DFT results

At the GLLB-SC level, monoclinic Na3AlP2 [C2/c] (-3% (001) biaxial strain) shows a me* of 0.56 m_0.
According to r2SCAN, orthorhombic Ge2ZrSiO6 [Amm2] has a me* of 0.48 m_0.
At the LAK level, orthorhombic HfSnGe2O8 [Cmm2] shows a me* of 0.30 m_0.
According to LDA, monoclinic SnMgSiGeN4 [Cm] (+2% biaxial strain in (001), no Poisson relaxation) has a me* of 0.55 m_0.
According to rev-vdW-DF2, trigonal ordered W0.75Mo0.25S0.25Se1.75 [P3m1] has a me* of 0.53 m_0.
According to r2SCAN, tetragonal ordered Ge0.125Si0.875 [P-4m2] (remark: doubtful) has a me* of 0.29 m_0.
At the PBEsol level, monoclinic InB2N2Sb [Cm] (remark: doubtful: the gap is so narrow that the bands may be inverted) shows a me* of 0.17 m_0.
According to AM05, ScInO3 [R3c] has a me* of 0.39 m_0.